When Nb6RhGa (space group Pm-3) is calculated with r2SCAN, the formation energy is -0.29 eV per atom.